Simulation summary

formula & functional & remark & E_f (q = 0) relative to N2 gas and α-S [eV] \\
\hline
N_S in free-standing monolayer 2H-MoS2 under 2% biaxial compressive strain & rev-vdW-DF2 & not checked against measurements & 1.70 \\